Simulation summary

* gamma-tellurium(IV) oxide, [010]–[001] shear strain: +1.5%: PBEsol static ε$_r$ 17.5; vs lab value: unstrained TeO2 (P41212): static permittivity = 23.4 (single crystal, 298 K)
* CaLaAsTe in R3m, no. 160: PBEsol (remark: doubtful) static ε$_r$ 19.6